Compound  Symmetry  Method  Shortest nearest-neighbor distance [Å]
Ag-Cu compound Ag$_5$Cu$_2$  C2/m  r²SCAN  2.467
ferrous pyrophosphate (Fe$_2$P$_2$O$_7$)  C2/m  r²SCAN  1.520
Cs$_2$BaSn$_2$S$_4$ (cesium barium tin sulfide)  C2/m  HSE  2.490
Ba-Ag-Sn compound Ba$_3$Ag$_4$Sn$_2$  C2/m  r²SCAN  2.744
Sr-Ca-Au compound Sr$_4$Ca$_3$Au$_2$  C2/m  r²SCAN  2.998
Ti$_3$Se$_4$ (titanium selenide)  C2/m  r²SCAN  2.521
La$_3$GaSi (lanthanum gallium silicide)  P2$_1$/m  GGA-PBEsol  2.552
Al$_2$InP$_2$As  Cm  HSE  2.364